- FeBi2 (I4/mcm), (110) surface, slab: large: RPBE ΔE_H (RPBE) -0.295 eV
- Ho2Al3Si2 (C2/m), (311) surface: DFT-r2SCAN workfunction 3.68 eV
- Ca3Ni4Ge4N3 (I4/mmm): DFT-r2SCAN heat of formation -0.64 eV atom⁻¹
- FeCoSi2 (P21), (102) surface: DFT-r2SCAN specific surface energy 2.19 J/m²